With DFT-PBEsol, we obtain for Fe2CoNi in P4mm (+4.5% uniaxial strain along [110]) a net spin moment of 1.93 μ_B/atom.